Task: estimate the r2SCAN+D3(BJ) result for C3H5N9 [P-1] (-2% biaxial strain in the (001) plane).
Answer: elastic strain energy 1.209 meV atom⁻¹ and average of the two in-plane principal stresses (tension taken as positive) -1.033 GPa

Task: estimate the SevenNet-0+D3(BJ) (machine-learned potential) result for 2H β-GaSe (-1% [0001] uniaxial strain).
Answer: elastic strain energy 0.336 meV atom⁻¹ and applied uniaxial stress (σ > 0 for tension) -0.444 GPa

Task: estimate the rigid-ion Morse (force field) result for theta-Al2O3 [C2/m] (+1.2% uniaxial strain along [100]).
Answer: elastic strain energy 0.580 meV atom⁻¹ and applied uniaxial stress (σ > 0 for tension) 1.719 GPa

Q: What does PET-OMat-S (machine-learned potential) give for orthorhombic intermetallic Ni2AgCu5 [Pmm2] (-2% [100] uniaxial strain)?
A: The elastic strain energy is 1.947 meV atom⁻¹ and the applied uniaxial stress (σ > 0 for tension) is -2.658 GPa.

Q: What does r²SCAN give for monoclinic barium lead zirconium oxide (Ba2PbZr3O9) [C2] (biaxial ε_∥ = +1.2%, (100) plane)?
A: The elastic strain energy is 3.386 meV atom⁻¹ and the average of the two in-plane principal stresses (tension taken as positive) is 3.242 GPa.

Q: What does GFN1-xTB (tight binding) give for orthorhombic In7P3As3Sb [Imm2] (+3.38% shear, axes [100] and [001])?
A: The elastic strain energy is -2.082 meV atom⁻¹ and the shear stress τ is 0.636 GPa.

Q: What does GGA-PBEsol give for wolframite-type InNbO4 (-1.6% [100] uniaxial strain)?
A: The elastic strain energy is 1.355 meV atom⁻¹ and the applied uniaxial stress (σ > 0 for tension) is -2.109 GPa.

Task: estimate the rVV10 result for triclinic C6H6N4O2 [P-1] (biaxial ε_∥ = +1.5%, (001) plane).
Answer: elastic strain energy 0.440 meV atom⁻¹ and average of the two in-plane principal stresses (tension taken as positive) 0.511 GPa

Q: What does MACE-MPA-0 (machine-learned potential) give for Co2ZrSi2 [I4/mmm] (+1.5% biaxial strain in the (100) plane)?
A: The elastic strain energy is 6.811 meV atom⁻¹ and the average of the two in-plane principal stresses (tension taken as positive) is 5.153 GPa.

Task: estimate the r²SCAN result for Pd8Sn3 [C2/m] (+4.5% uniaxial strain along [100], other dimensions held) (remark: doubtful).
Answer: elastic strain energy 19.55 meV atom⁻¹

Q: What does r²SCAN give for tetragonal tantalum chromium tungsten nitride (Ta4CrW3N4) [I4mm] (biaxial ε_∥ = +3%, (001) plane) (remark: doubtful)?
A: The elastic strain energy is 42.57 meV atom⁻¹.

Task: estimate the PET-OMat-S (machine-learned potential) result for orthorhombic Na2SeO4 [Cmcm] (-1.5% [010] uniaxial strain).
Answer: elastic strain energy 0.634 meV atom⁻¹ and applied uniaxial stress (σ > 0 for tension) -0.945 GPa